DFT-r2SCAN gives CdGaSbTe in Pmn21, No. 31 a volumetric mass density of 5.63 g/cm³, an energy relative to competing phases of 31 meV per atom and a cohesion energy of 2.55 eV/atom.

DFT-r2SCAN gives a (110)-oriented surface of calcium copper silicide (Ca2Cu2Si) in C2/c, No. 15 an E_ads of OH (r2SCAN) of -2.34 eV, a Cl adsorption energy (r2SCAN) of -3.23 eV and a r2SCAN adsorption energy of Cl relative to that of OH of -0.894 eV.

r2SCAN+rVV10 gives Ge3Te4 in R-3m, No. 166 a volumetric mass density of 6.34 g/cm³, an energy relative to competing phases of 29 meV per atom, a cohesion energy of 3.20 eV/atom and an electronic density of states at the Fermi level N(E_F) of 0.61 per eV per atom.

DFT-HSE06 gives weberite-type Y3TaO7 in C2221, No. 20 a static relative permittivity of 21.6.

DFT-r2SCAN predicts that CuHg2BSe4 in I-42m, No. 121 has an atomic volume of 22.7 Å3/atom.

DFT-r2SCAN predicts that V16NSe15 in Cm has a bulk modulus B of 86 GPa.

DFT-HSE06 predicts that Rh7WSe36Cl24 in P1, No. 1 has a calculated lowest direct bandgap of 1.77 eV.

vdW-DF3-opt2 predicts that SrSbSe2F in P4/nmm, No. 129 has a net spin moment of 0.00 Bohr magnetons per atom.

derived from HSE06, and from the study of doping limits (r2SCAN, against HSE06's band edges) predicts that BeGeAs2 in I-42d has a doping-limit window width of 1.60 eV.

DFT-HSE06 predicts that magnesium zinc selenide (Mg3ZnSe4) in Pmn21, No. 31 has a calculated electronic band gap of 3.36 eV.

r2SCAN+U predicts that RaFe2(PO4)2 in P21/c has an atomic volume of 13.7 Å3/atom.

r2SCAN+rVV10 gives the (130) surface of Mg3Ni2Al9 in Immm (no spin) a work function φ of 4.27 eV.

r2SCAN+rVV10 predicts that Ag3NSeO3 in R3c has a volumetric mass density of 6.64 g/cm³, an energy relative to competing phases of 331 meV per atom and a cohesion energy of 3.31 eV/atom.

r2SCAN+U predicts that trirutile Ta2VO6 has a largest atom-resolved magnetic moment of 2.15 μ_B, a magnetization of 0.00 T and an E(lowest non-FM order) − E(FM) of -10 meV per magnetic atom.

DFT-r2SCAN gives the (001) surface of CaTaPd6 in P4/mmm a non-dissociative H2S adsorption energy with the r2SCAN functional of -0.64 eV.

r2SCAN+U gives calcium vanadium oxide (CaV3O5) in P21/m, No. 11 an atomic volume of 10.6 Å3/atom.

r2SCAN+rVV10 gives Ga2Te5 in I4/m a lowest formation energy of an A_B + B_A antisite defect pair of 2.62 eV.

r2SCAN+U (on a learned potential's structures, which DFT didn't relax again where its forces were small, with any size correction from that potential's own relaxations) gives Magnéli phase V4O7 (remark: here with no correction for the supercell's size) a V_O hopping barrier E_mig for the easiest percolating pathway of 1.20 eV.

DFT-r2SCAN predicts that SrGeTeO6 in P312, No. 149 has a bulk modulus B of 112 GPa.

RPA, on RPBE's structures gives a (111)-oriented surface of Li2AgAl intermetallic in F-43m, No. 216 (sites: 1) a NH3 adsorption energy E_ads calculated within the random-phase approximation (RPA) of -0.65 eV.

DFT-r2SCAN predicts that Mn17Fe12 intermetallic in I-43m, No. 217 has a net spin moment of 0.21 Bohr magnetons per atom.

DFT-r2SCAN predicts that magnesium rhodium silicide (MgRhSi) in Pnma, No. 62 has a modulus of elasticity in shear of 58 GPa and a Young's modulus of 153 GPa.

r2SCAN+rVV10 gives Pd3CuGa in Cmcm a modulus of elasticity in shear of 54 GPa and a Young's modulus of 147 GPa.

DFT-r2SCAN gives a (10-12)-oriented surface of HfZrAu2Ga2 intermetallic in P-6m2, No. 187 an E_surf of 1.67 J/m^2.

DFT-r2SCAN predicts that Y8TiSi7O28 in P1, No. 1 (spin polarization neglected) has a volumetric mass density of 4.04 g/cm³ and a cohesion energy of 6.92 eV/atom.

DFT-r2SCAN gives strontium scandium oxide (SrSc2O) in R-3m, No. 166 a net spin moment of 0.00 Bohr magnetons per atom.

DFT-r2SCAN predicts that spinel Cu2GeO4(110) has an E_vac − E_VBM of 6.87 eV.

DFT-r2SCAN gives a (021)-oriented surface of Fe2Rh intermetallic in Cmcm, No. 63 a work function φ of 3.95 eV.

r2SCAN+rVV10 predicts that AsN9(011) in P21/c, No. 14 has an E_vac − E_VBM of 7.14 eV.

r2SCAN+rVV10 gives cesium thallium indium iodide (Cs2TlInI6) in Fm-3m, No. 225 a modulus of elasticity in shear of 6 GPa and a Young's modulus of 17 GPa.

the study of a defect (r2SCAN, against HSE06's band edges, with one trapped carrier's self-interaction removed) gives Cu_Al in GaAlAsP in R3m, No. 160 a defect formation energy at mid-gap under the most favorable growth conditions of 1.00 eV.

r2SCAN+U+rVV10 gives nickel chromium oxide (Ni7CrO16) in P-3m1, No. 164 an atomic volume of 9.7 Å3/atom.